Simulation summary

At the LDA level, the (010) facet of Ga2 Se1 Te2 (Cc, no. 9) (film thickness 7.0 Å) (remark: doubtful: it includes the strain energy of another functional's geometry) shows a surface energy per unit area of 0.54 J m⁻².
At the r2SCAN level, the (10-11) surface of LaYO3 (P6/mmm) (16.2 Å film) shows a surface energy per unit area of 0.78 J m⁻².
According to PET-OMAD-S (machine-learned potential), the (11-20) facet of Al1 Sc4 Zn3 (R-3m, no. 166) (film thickness 11.7 Å) has a surface energy per unit area of 1.35 J m⁻².
According to LDA, the (110) surface of Cu2HgGeS2Se2 (Fmm2) (5.6 Å film) (remark: doubtful: it includes the strain energy of another functional's geometry) has a surface energy per unit area of 0.56 J m⁻².
At the r²SCAN+SOC level, the (100) facet of ZnTe (zinc telluride) (P42/mnm, no. 136) (film thickness 18.5 Å) (remark: doubtful: it includes the strain energy of another functional's geometry) shows a surface energy per unit area of 0.19 J m⁻². In experiments on ZnTe (F-43m), the surface energy is 0.56 J/m² ((110) face, fracture energy, fracture experiments).
According to r²SCAN+SOC, the (110) surface of In6HgTe4 (P-1) (4.0 Å film) (remark: doubtful: it includes the strain energy of another functional's geometry) has a surface energy per unit area of 0.16 J m⁻².
At the r²SCAN+rVV10 level, the (010) facet of Fe2P2O7 (ferrous pyrophosphate) (C2/m, no. 12) (film thickness 4.0 Å) shows a surface energy per unit area of 0.89 J m⁻².
At the PBEsol level, the (110) surface of Pt2Ni8Ga (C2/m) (6.9 Å film) shows a surface energy per unit area of 2.59 J m⁻².
According to HSEsol, the (100) facet of Bi1 Cu1 F2 S1 (Cmcm, no. 63) (film thickness 7.7 Å) (remark: doubtful: it includes the strain energy of another functional's geometry) has a surface energy per unit area of 0.24 J m⁻².
At the SOGGA level, the (001) facet of In1 Zr2 (C2/m, no. 12) (film thickness 6.9 Å) (remark: doubtful: it includes the strain energy of another functional's geometry) shows a surface energy per unit area of 1.64 J m⁻².
At the PET-OMat-S+D3(BJ) (machine-learned potential) level, the (010) facet of Be2 Mg1 Te3 (Cc, no. 9) (film thickness 18.9 Å) shows a surface energy per unit area of 0.57 J m⁻².
At the HSE06 level, the (100) facet of Ga2 La1 Pd1 Zn1 (I-4m2, no. 119) (film thickness 8.7 Å) (remark: doubtful: it includes the strain energy of another functional's geometry) shows a surface energy per unit area of 1.16 J m⁻².